Q³ α-cristobalite SiO2(101) surface (4.9 SiOH nm⁻²), band of the Si-O stretch of OH bonded to Si (the higher in wavenumber of 2 such; one mode per cell) at the reacting site before the step Zn-O-H* + Hf(NMe2)4 → Zn-O-Hf(NMe2)3* + HNMe2 (earlier: ZnMe2 binds at O-H and loses Me as CH4, then H2O replaces the grafted group's Me with OH, releasing CH4), 1.6 nm² cell / DFT-PBEsol (remark: such values missed their lab check in r2SCAN+rVV10) / harmonic frequency 971 cm⁻¹